DFT results

r²SCAN predicts that interstitial Zn in wurtzite ZnO in P63mc (in its lowest form at each charge) (remark: not checked against measurements) has an Ω_rel for q = +2 with EF at the valence-band maximum of 14.5 Å³, a V_rel (q = +2, EF = CBM) of 17.8 Å³, a strain derivative of the defect formation energy, dE_f/dε, for biaxial tension in the (001) plane, q = +2, EF at the VBM of -187 meV/% and a rate of change of formation energy with axial tensile strain, stress applied along [100] only, charge +2, electron chemical potential at the valence band maximum of -49 meV/%. r²SCAN predicts that O vacancy with added H near the amorphous HfO2/amorphous InGa3Zn2O8 interface (1.4 Å into the a-InGa3Zn2O8 from interface 1) (remark: one site in one model; includes a wider rearrangement of the stack; a lower structure may be missing; the passivant doesn't stay bonded at the defect; its depth differs with its charge; not checked against measurements) has a binding energy (positive if bound) relative to interstitial H 4.9 Å into the amorphous InGa3Zn2O8, Fermi level at the VBM of amorphous InGa3Zn2O8 of -0.35 eV, a binding energy versus interstitial H 4.9 Å into amorphous InGa3Zn2O8, positive if bound, EF at the center of the a-InGa3Zn2O8 band gap of -0.35 eV and an Eb (positive if bound) vs. interstitial H 4.9 Å into amorphous InGa3Zn2O8, EF at the conduction band minimum of amorphous InGa3Zn2O8 of -0.35 eV. a collision-limit estimate on PBE0-D3(BJ) gives the gas-phase reaction La(tBu)Cl2 → LaCl2 + tBu (remark: not checked against measurements) a log10 k∞ (s⁻¹), upper bound, 200 °C of -7.0, a log10 k∞ (s⁻¹), upper bound, 300 °C of -2.4 and a log10 k∞ (s⁻¹), upper bound, 400 °C of 0.8. r2SCAN + SOC gives LuNi4B in #191 (remark: not checked against measurements) a squared Drude plasma frequency (ħω_p)² along a of 8.79 eV² and a ħ²ω_p² (Drude, E ∥ c) of 25.0 eV². PBEsol on HSE06 geometries gives P on Si's site next to interstitial H in 4H-SiC in P63mc (4H polytype, charge +1, spin 1/2, on the hexagonal site of Si, about C3v symmetry, nucleus: C with 4 Si at 1.86 to 1.89 Å, 4.36 Å from the atom with the most spin, mean of 3 alike) (remark: this charge is never the stable one) an isotropic HFCC for ¹³C of 16.7 MHz, a ¹³C anisotropic hyperfine parameter b (A∥ = a + 2b) of 2.27 MHz and a local spin population from Voronoi analysis of 0.023 electrons. transition-state theory on rev-vdW-DF2//r2SCAN+rVV10 predicts that the reaction N-H* + Ta(NtBu)(NEt2)3 → N-Ta(NtBu)(NEt2)2* + HNEt2 (first ligand exchange) on β-Si3N4(0001) with mixed NH2 (6.0 per nm²) and NH (6.0 per nm²) termination (A = 1.50 nm² per surface cell) (remark: r2SCAN+rVV10 missed its lab check on barriers) has a log10 k_ads→TS (k in s⁻¹) at 100 °C of -5.6, a log10 k_ads→TS (k in s⁻¹) at 200 °C of -1.7, a log10 k_ads→TS (k in s⁻¹) at 300 °C of 0.8 and a log10 k_ads→TS (k in s⁻¹) at 400 °C of 2.6. r2SCAN on HSE06 geometries gives the Ge(Si)-Zn(Si) associate in diamond cubic silicon in #227 (charge +1, spin 3/2, about C3v symmetry, nucleus: Si with 4 Si at 2.35 to 2.36 Å, 3.82 Å from the atom with the most spin, mean of 3 alike) (remark: the ground state is unsure; probably depends on the cell's size; sensitive to the k-mesh; the isotropic part lacks core polarization) a ²⁹Si Fermi contact term of -1.93 MHz and a ²⁹Si anisotropic hyperfine parameter b (with A∥ = a + 2b) of -1.22 MHz. r2SCAN+rVV10//rev-vdW-DF2 gives the reaction CF3C(O)CC(O)O* → CF2C(O)CC(O)O* + F* on Cu(111) (remark: the same calculation in rev-vdW-DF2 missed its lab check) an activation energy from the adsorbed reactant of 0.81 eV.